## Mg3ZnGe2O8 [Cm]
rigid-ion Morse (force field) results
maximum phonon frequency at Γ (simulation cell): 829.2 cm⁻¹

## LaYO₂F₂ [P4mm]
r2SCAN+D3(BJ) results
maximum phonon frequency at Γ (simulation cell): 585.1 cm⁻¹

## SrInAlTeSe₃ [Aem2]
r²SCAN results
maximum phonon frequency at Γ (simulation cell): 371.2 cm⁻¹
mixing enthalpy with respect to P4/nbm SrInAlTe₄ and P4/nbm SrInAlSe₄: 14.44 meV/atom

## Fr₂Rb₄IBr₅ [C2/m]
r²SCAN results
maximum phonon frequency at Γ (simulation cell): 104.5 cm⁻¹
mixing enthalpy with respect to P3̄m1 FrRb₂Br₃ and P3̄m1 FrRb₂I₃: 3.422 meV/atom

## Hg3Mg2Zn2Se7 [P1]
HSE results
maximum phonon frequency at Γ (simulation cell): 284.4 cm⁻¹
mixing enthalpy with respect to R3 Hg₃Zn₄Se₇ and R3 Hg₃Mg₄Se₇: 2.166 meV/atom

## BaCaH₂O₂At₂ [Cm]
BEEF-vdW results
maximum phonon frequency at Γ (simulation cell): 3736 cm⁻¹
mixing enthalpy with respect to C2/m CaHOAt and C2/m BaHOAt: 13.62 meV/atom

## Mg₂CdHgZn₂Te₆ [P2]
PET-OMat-S (machine-learned potential) results
maximum phonon frequency at Γ (simulation cell): 253.9 cm⁻¹
mixing enthalpy with respect to P2 MgCdZnTe₃ and P2 MgHgZnTe₃: 0.267 meV/atom

## chalcopyrite lithium indium telluride
HISS results
maximum phonon frequency at Γ (simulation cell): 321.3 cm⁻¹

## RuIr₃ [P4/mmm], in the FeIr₃ lattice
MACE-MPA-0 (machine-learned potential) results
maximum phonon frequency at Γ (simulation cell): 218.9 cm⁻¹

## gallium(III) selenide [Cm]
GGA-PBEsol results
maximum phonon frequency at Γ (simulation cell): 301.5 cm⁻¹

## Ca4CdCuO6 [C2/m]
r²SCAN results
maximum phonon frequency at Γ (simulation cell): 718.3 cm⁻¹
largest local magnetic moment (spin contribution): 0.576 Bohr magnetons

## IrRu₃ [Imm2]
SevenNet-0 (machine-learned potential) results
maximum phonon frequency at Γ (simulation cell): 140.6 cm⁻¹
alloy formation energy referenced to the P63/mmc phases of ruthenium and iridium: -33.00 meV/atom

## AgF3 [R-3c]
r²SCAN results
maximum phonon frequency at Γ (simulation cell): 553.6 cm⁻¹

## Cs₂SrSn₂S₄ [C2/m]
HSE results
maximum phonon frequency at Γ (simulation cell): 300.2 cm⁻¹

## wurtzite indium arsenide [P6₃mc]
r²SCAN results
maximum phonon frequency at Γ (simulation cell): 221.7 cm⁻¹

## SnGeSi₆ [Cm]
GGA-PBEsol results
maximum phonon frequency at Γ (simulation cell): 499.7 cm⁻¹
mixing enthalpy with respect to C2/m SnSi₃ and C2/m GeSi₃: -0.264 meV/atom

## Sn₂Pb₂SSe₂Te [Pmm2]
PET-OMat-S (machine-learned potential) results
maximum phonon frequency at Γ (simulation cell): 185.4 cm⁻¹

## Y₂AlN₃ [Immm]
PBE0+SOC results
maximum phonon frequency at Γ (simulation cell): 651.8 cm⁻¹

## RbK₃Po₂ [P4̄m2]
r²SCAN results
maximum phonon frequency at Γ (simulation cell): 123.2 cm⁻¹
mixing enthalpy with respect to Fm3̄m K₂Po and Fm3̄m Rb₂Po: 4.599 meV/atom

## CsVN₂ [Fd3̄m]
GGA-PBEsol results
maximum phonon frequency at Γ (simulation cell): 1036 cm⁻¹

## Mn₂Fe₂N [P4/mmm]
MACE-MPA-0 (machine-learned potential) results
maximum phonon frequency at Γ (simulation cell): 606.7 cm⁻¹
mixing enthalpy with respect to Pm3̄m Mn₄N and Pm3̄m Fe₄N: 25.28 meV/atom

## Ga₃NPBi [P1]
PET-OMat-S (machine-learned potential) results
maximum phonon frequency at Γ (simulation cell): 510.0 cm⁻¹

## Fr₂Au₂SeS [Amm2]
r²SCAN results
maximum phonon frequency at Γ (simulation cell): 328.9 cm⁻¹
mixing enthalpy with respect to Cmcm FrAuSe and Cmcm FrAuS: 1.554 meV/atom

## cubic BTO
DFT-LDA results
maximum phonon frequency at Γ (simulation cell): 771.4 cm⁻¹